First-principles data

PET-OMat-S (machine-learned potential) run on Ir2 Rh1 Zn1 in Pmm2, No. 25 finished: B0 = 234 GPa